Simulation summary

Q: What does PET-MAD-S 1.6+D3(BJ) (machine-learned potential) give for CsH2As (C2)?
A: The softest optical mode frequency at q = 0 (negative if unstable) is 59.76 1/cm.

Task: estimate the PET-OMat-S (machine-learned potential) result for WRuAl2 (Amm2).
Answer: volume per atom 15 Å³ per atom

Task: estimate the HSE06 result for Ca2AuCuP2 (P-6m2).
Answer: softest optical mode frequency at q = 0 (negative if unstable) 77.78 1/cm

Task: estimate the r²SCAN result for Ag2Zr2Zn (I4/mmm).
Answer: density of electronic states g(E) within roughly 0.2 eV on either side of the Fermi level 0.859 states/eV per atom, direction-averaged Drude plasma frequency 4.515 eV, intraband plasma frequency ωp (E ∥ ab) 4.724 eV, intraband plasma energy for polarisation parallel to the c axis 4.065 eV, orientation-averaged ρλ product 11.42 10⁻¹⁶ Ω m² and (ρλ)_ab 10.38 10⁻¹⁶ Ω m²

Task: estimate the BEEF-vdW result for Ti3Mn (Immm) (at 6 GPa).
Answer: density of electronic states g(E) within roughly 0.2 eV on either side of the Fermi level 0.970 states/eV per atom and mean Fermi velocity ⟨vF⟩ 2.709 10⁵ m/s

Q: What does r²SCAN give for Pb2Fe2OS2F2 (I4/mmm) (at 2 GPa) (remark: doubtful: the run may have ended in a false, metastable or unconverged electronic or spin state)?
A: The softest optical mode frequency at q = 0 (negative if unstable) is 46.93 1/cm.

Task: estimate the r²SCAN result for BaSr2HfSn2O9 (P3m1).
Answer: computed min. direct gap 3.901 eV

Task: estimate the r²SCAN result for Sc2GeTe (R3m).
Answer: volume per atom 24 Å³ per atom